## monoclinic InGaZnO4 (IGZO) (space group No. 10), lithium-lithium pair (Li_Zn–Li_Zn), ordered cations, spin moment of 0 μB in the 0 charge state and 1 μB in the -1 charge state, with the -1 state in a metastable geometry
r²SCAN results
remark: one vibration describes it poorly; less sure for a partly filled level; one charge would lose its carrier to a band; such values missed their lab check
ħω_eff, charge state q = 0, along the 0/-1 configuration coordinate: 69 meV
ħω_eff, charge state q = -1, along the 0/-1 configuration coordinate: 41 meV

## GaAs (gallium arsenide), sulfur-vacancy pair (S_As–V_Ga), total spin moment of 2 μB in the 0 charge state and 1 μB in the -1 charge state
HSE results
remark: the spin is unsure; such values missed their lab check
ħω_eff, charge state q = 0, along the 0/-1 configuration coordinate: 11 meV
E_rel (q = -1, from the q = 0 geometry): 0.17 eV
HR factor, q = -1, starting at the q = 0 geometry: 13
ħω_eff, charge state q = -1, along the 0/-1 configuration coordinate: 12 meV
0 K emission peak width (FWHM) for capture of a CBM electron by the 0 charge state: 0.11 eV

## rutile TiO2 (space group P42/mnm), Mn on Ti's site, net spin 4 μB at charge +1 and 3 μB at charge 0
DD-r²SCAN results
remark: the same atoms are lower as another defect; depends on the cell's size; such values missed their lab check
ħω_eff, charge state q = +1, along the +1/0 configuration coordinate: 25 meV
E_rel (q = 0, from the q = +1 geometry): 1.16 eV
HR factor, q = 0, starting at the q = +1 geometry: 36
ħω_eff, charge state q = 0, along the +1/0 configuration coordinate: 27 meV
0 K emission peak width (FWHM) for capture of a CBM electron by the +1 charge state: 0.49 eV